Simulation summary

* hexagonal CsVCl₃: mBEEF (remark: not the ground state; doubtful: it includes the strain energy of another functional's geometry) enthalpy of formation -2.02 eV/atom
* YIr₄Ge₆ (I4̄2m): DFT-r2SCAN enthalpy of formation -0.52 eV/atom
* La₂IrAg (R3̄m): DFT-r2SCAN enthalpy of formation -0.56 eV/atom
* TlAsF6 (R-3): DFT-HSE06 enthalpy of formation -2.25 eV/atom
* Rb₅H₃Cl₂ (C2/m): r²SCAN+D4 enthalpy of formation -1.06 eV/atom
* InAl₃P₃Sb (R3m): DFT-r2SCAN enthalpy of formation -0.47 eV/atom
* Sr₂Pt₂Al₃GaSi₂ (C2): PET-OMat-S (machine-learned potential) enthalpy of formation -0.75 eV/atom
* IrNi₃Se₈ (P3̄m1), ultrathin sheet, 1 ML: r²SCAN+rVV10 enthalpy of formation -0.21 eV/atom